- tetragonal Mg2ZrPt3 in #123: MACE-MPA-0 (machine-learned potential) min. optical phonon freq. at Γ (imag. as negative) 63.29 cm-1
- orthorhombic Al5As3O3 in #25: SOGGA min. optical phonon freq. at Γ (imag. as negative) 61.81 cm-1
- tetragonal MgCd4O5 in #82: DFT (PBEsol) min. optical phonon freq. at Γ (imag. as negative) 77.19 cm-1
- orthorhombic Mn2B2Si in #65, -2.4% (001) biaxial strain: DFT (r2SCAN) min. optical phonon freq. at Γ (imag. as negative) 197.5 cm-1